Within HSE, a (110)-oriented surface of AgIn4Mg5 (No. 123) (4.6 Å thick film) is found to have a mean density of states in a window of roughly ±0.2 eV centred on EF of 0.387 states/eV per atom. Within PET-OMat-S (machine-learned potential), BFe6GaIn (No. 174) is found to have an elastic-constant Debye temperature TD of 372.8 K. Ge_As in AsPdRu (No. 216) (substituted fraction x = 1/16) was studied in r²SCAN+D3(BJ)-ATM, where its mean density of states in a window of roughly ±0.4 eV centred on EF equals 0.499 states/eV per atom. Within MACE-MPA-0 (machine-learned potential), neutral Ni_Co in Co3FeNi3 (No. 176) (vs. pure elements, 28 atoms/cell) is found to have an E_form of -0.03 eV. Within HSE, a (100)-oriented surface of Co3Pd2Pt (No. 12) (10.9 Å thick film) is found to have a mean density of states in a window of roughly ±0.2 eV centred on EF of 0.387 states/eV per atom, a near-EF spin polarization of -31.99 % and a largest single-site spin moment (m_max) of 2.410 μB. Within HSE, Nb2RuIr3 (P2/m) is found to have a mean density of states in a window of roughly ±0.4 eV centred on EF of 0.326 states/eV per atom. Y3ZnGa2 (P-3m1) was studied in GGA-PBEsol, where its mean atomic volume equals 21.8 Å^3/atom. Within HSE, a (10-10)-oriented surface of Al3Ga2PtSc3 (No. 189) (11.5 Å thick film) is found to have an E_vac − EF of 3.79 eV. Within HSE, Bi_Mg in MgO3V (No. 63) (substituted fraction x = 1/6) is found to have a unit-cell parameter a of 5.296 Å, a cell length b of 10.30 Å, a c of 5.217 Å, a ⟨d⟩ from the doped site to its 5 NNs of 2.426 Å and a change in cell volume per atom of 2.687 %. A (110)-oriented surface of CrN5Ti2Zr2 (No. 107) (4.4 Å thick film) was studied in HSE (remark: not the ground state; doubtful: it includes the strain energy of another functional's geometry), where its surface energy per unit area equals 1.29 J/m^2. Within PET-OMAD-S+D3(BJ) (machine-learned potential), Li substituting for Si in FeSi-type RuSi (P213) (1 in 16) is found to have a substitutional energy of 1.73 eV. Within r²SCAN+D3(BJ), Cd substituting for Al (site 3 of 6) in Al4As3Sb (Cm) (1 in 24) (remark: doubtful) is found to have a substitutional energy of 1.22 eV. Neutral Pt_Cu (site 2 of 3) in AuCu5Pt6 (No. 71) (vs. pure elements, 36 atoms/cell) was studied in GGA-PBEsol, where its E_form equals 0.20 eV. CuTa5 (No. 2) was studied in HSE, where its calculated E_gap equals 0.00 eV. Within r²SCAN, Au3BiMg4 (No. 166) is found to have a unit-cell parameter a of 4.650 Å and a c of 25.83 Å. Al5As3GaP3 (No. 6) was studied in mTASK, where its calculated maximum bandgap in the neighbourhood of the Fermi energy equals 2.559 eV and its calculated energy separation between the highest filled and lowest empty states equals 2.559 eV. The (10-11) surface of Mg8LaSb6 (R-3) (13.3 Å film) was studied in LDA (remark: doubtful: it includes the strain energy of another functional's geometry), where its surface energy per unit area equals 0.72 J/m^2. A slab model of the (101) surface of C2NZr6 (~10 Å slab cut parallel to {301} of the tetragonal parent structure, with Ge occupying the outermost C sites) was studied in r²SCAN, where its mean density of states in a window of roughly ±0.2 eV centred on EF equals 0.838 states/eV per atom. Experimentally, F4KMn (P21/c) has an ordered moment of 3.06 μB (for Mn, low temperature, neutron diffraction). Within HSE, F4KMn (No. 14) is found to have a largest single-site spin moment (m_max) of 3.443 μB. Within r²SCAN, a (100)-oriented surface of α-Na2O4U (5.7 Å thick film) is found to have a valence band maximum below the vacuum level of 5.73 eV. Within GGA-PBEsol, neutral Va_Ag in Ag2BaF8Zn (No. 2) (vs. pure elements, 36 atoms/cell) is found to have an E_form of 1.37 eV. Within GGA-PBEsol, As_Si (site 2 of 2) in CaPd3Si2 (No. 44) (substituted fraction x = 1/12) (remark: doubtful: the result may have an error that comes from the set-up or the analysis) is found to have a ⟨d⟩ from the doped site to its 7 NNs of 2.634 Å. A (110)-oriented surface of CuPdV3 (No. 107) (4.2 Å thick film) was studied in optPBE-vdW, where its mean density of states in a window of roughly ±0.2 eV centred on EF equals 1.094 states/eV per atom. Within GGA-PBEsol, a (110) film of Ti2VSn (about 12 Å thick (on the ordered crystal's own axes)) is found to have a unit-cell parameter a of 4.662 Å, a cell length b of 6.061 Å, an average nearest-neighbour interatomic distance of 2.672 Å and a separation of the outermost nuclei along the surface normal of 10.03 Å. Pt6PdAl (P4/mmm) was studied in rVV10, where its mean density of states in a window of roughly ±0.4 eV centred on EF equals 0.938 states/eV per atom. Within r²SCAN+rVV10, Li substituting for Ge in Fe3Ge (Pm-3m) (1 in 8) is found to have a mean density of states in a window of roughly ±0.4 eV centred on EF of 0.464 states/eV per atom, a near-EF spin polarization of -7.50 % and a largest single-site spin moment (m_max) of 2.701 μB. A (110)-oriented surface of Ga4Ir2Sc3 (No. 12) (7.8 Å thick film) was studied in r²SCAN, where its E_vac − EF equals 4.26 eV. Within HSE, the (001) surface of Mg5Ga2 (C2/c) (9.1 Å film) is found to have a calculated E_gap of 0.00 eV. Within r²SCAN, Ge substituting for Si (next to 6 Ti and 3 Zr) in ZrTiSi (P31m) (1 in 9) is found to have a mean density of states in a window of roughly ±0.4 eV centred on EF of 0.688 states/eV per atom. Within HSE, a (11-20) film of Sc4Pt2CuZn (about 9 Å thick ({110} on the underlying cubic axes), with Fe for the outermost Cu) is found to have an E_vac − EF of 3.61 eV. Within r²SCAN, BaCaCu8P4 (No. 12) is found to have an avg. distance from Ba to its 20 NNs of 3.496 Å and an avg. distance from Ca to its 20 NNs of 3.481 Å. CaMgP2SeTe5 (No. 1) was studied in PBE0, where its calculated E_gap equals 2.71 eV.